Within optB88-vdW, A7 antimony(11-20) (6.6 Å film) is found to have a computed min. direct gap of 0.441 eV.

Within HSE06@PBE, PbSnSeTe(11-20) [R3m, rhombohedral] (8.8 Å film) is found to have a computed min. direct gap of 1.424 eV.